DFT results

At the r²SCAN level, hexagonal molybdenum oxide (MoO3) [P6_3] shows a lattice parameter along the a axis of 4.938 Å, a unit-cell parameter c of 4.631 Å and a density of 4.888 g/cc. Measurements on MoO3 (orthorhombic, Pnma) find a density of 4.692 g/cm³.